Calculated properties

According to an optimally tuned hybrid (PBE-based), rhombohedral Br3CsGe has a short-range HFX fraction αSR (tuned) of 41.3 % and a Wannier function spread (tuning orbital) of 1.93 Å².
At the an optimally tuned hybrid (PBE-based) level, RaTiO3 (space group Pm-3m) shows a short-range HFX fraction αSR (tuned) of 19.9 % and a Wannier function spread (tuning orbital) of 1.81 Å².
At the an optimally tuned hybrid (PBE-based) level, monoclinic La2LiO6Ta (space group C2/m, no. 12) shows a short-range HFX fraction αSR (tuned) of 23.8 % and a Wannier function spread (tuning orbital) of 1.47 Å².